Calculated properties

zincblende BN, sulfur replacing nitrogen complexed with sulfur replacing nitrogen, charge 0, atom: S with 4 B at 1.77 to 2.23 Å, part of the defect / PBEsol ΔSCF on r2SCAN geometries (remark: such values missed their lab check, which had only other elements) / S 2p binding energy minus that of sulfur substituting for nitrogen in charge state +1 -2.00 eV
4H-SiC (No. 186), sulfur replacing carbon complexed with oxygen replacing carbon, 4H polytype, charge 0, on the C site with 4 Si at 1.89 Å and the C site with 4 Si at 1.88 to 1.90 Å, atom: S with 4 Si at 2.12 to 2.58 Å and 1 O at 2.44 Å, part of the defect / r2SCAN ΔSCF (remark: such values missed their lab check, which had only other elements) / S 2p binding energy minus that of sulfur substituting for carbon in charge state +2 -1.63 eV / initial-state component of the S 2p XPS chemical shift, referenced to sulfur substituting for carbon in the +2 charge state -1.68 eV / final-state contribution to the S 2p core-level shift relative to S on the C site in charge state +2 0.05 eV
molybdenite (MoS2) (No. 194), hydrogen at an interstitial site complexed with titanium replacing molybdenum, 2H polytype, at the measured lattice, charge -1, atom: S with 1 H at 1.36 Å, 2 Mo at 2.38 Å and 1 Ti at 2.39 Å, 1.4 Å from the defect / HSE06 ΔSCF on r2SCAN geometries (remark: such values missed their lab check, which had only other elements) / ΔBE(S 2p) vs. defect-free bulk 0.97 eV